crystal & space group & system & theory & net magnetization [μB per atom] \\
\hline
SrCo2O3 & Cmmm & - & BEEF-vdW & 0.53 \\
Al3Co2Ni(11-20) surface & P3m1 & 8.1 Å film & HSE06 hybrid DFT & 0.58 \\
Fe3Mn2Pd(0 1 0) surface & C2/m & 5.3 Å film & HSE06 hybrid DFT & 2.99 \\
Cr2NbSe6 & C2/m & sheet, 1 layer & HSE06 hybrid DFT & 0.62 \\
Co4Pd & R-3m & (11-20) surface, 6.3 Å film & r2SCAN meta-GGA & 1.60 \\
NiGaSnSiO6 & R3 & - & HSE12 & 0.10 \\
SbU(0 0 1) surface & Fm-3m & 9.1 Å film & PBEsol+SOC & 1.12 \\
VSnO4 & I41md & (110) surface, 6.9 Å film & DFT (PBEsol) & 0.07 \\